Simulation summary

tetragonal Gd$_2$NiIn$_{10}$ (I4/mmm) was studied in PBE+U, where its a-axis length equals 4.639 Å and its lattice parameter c equals 32.51 Å.
orthorhombic ordered In$_{0.5}$Al$_{0.5}$N (Pmn2$_1$) (at 6 GPa) was studied in PBE, where its a-axis length equals 3.281 Å, its length of lattice vector b equals 5.845 Å, its lattice parameter c equals 5.258 Å, its crystallographic density D$_x$ equals 5.593 g/cm³, its ⟨d$_{NN}$⟩ equals 1.940 Å and its minimum first-shell distance around In equals 2.118 Å.
Within PBE, monoclinic Na$_2$InCrO$_4$ (C2/m) (biaxial ε$_∥$ = -1.5%, (001) plane) is found to have an a-axis length of 10.85 Å, a length of lattice vector b of 3.104 Å, a lattice parameter c of 5.529 Å, a crystallographic density D$_x$ of 5.000 g/cm³, a ⟨d$_{NN}$⟩ of 2.146 Å and a minimum first-shell distance around Cr of 2.054 Å.
hexagonal BaTiO$_3$ (P6$_3$/mmc) was studied in PBEsol, where its a-axis length equals 5.687 Å, its lattice parameter c equals 13.88 Å, its crystallographic density D$_x$ equals 5.978 g/cm³ and its ⟨d$_{NN}$⟩ equals 2.127 Å. When it is measured, a = 5.73, c = 14.01 Å (hexagonal) and the density is 5.806 g/cm³ (hexagonal).